Computed values

InGaZnO₄ in the amorphous phase, O atom (neighbours Zn at 1.88 Å (which has 4 O), Zn at 2.02 Å (4 O), Zn at 2.02 Å (4 O), In at 2.30 Å (4 O); 2.54 Å from the defect) at an O vacancy holding two H (charge 0; as two H on metals; the missing O was bonded to 2 In, 1 Ga and 1 Zn; nearest metals In at 2.1 Å, Zn at 2.2 Å, Ga at 2.3 Å, In at 2.6 Å and Zn at 3.0 Å) by r²SCAN (remark: not checked against measurements; a learned potential made the glass; with the core hole its sign may differ) => initial-state O 1s core-level shift (CLS) from the mean O binding energy in the defect-free film -0.52 eV, initial-state contribution to the O 1s binding energy shift, referenced to the same atom with no defect present -0.62 eV